Formula; Functional; Minimum interfacial distance [Å]; Potential step due to the interface dipole [eV]
MoN(10-10) on a NbFeSb(100) substrate; r²SCAN+rVV10; 1.95; 0.21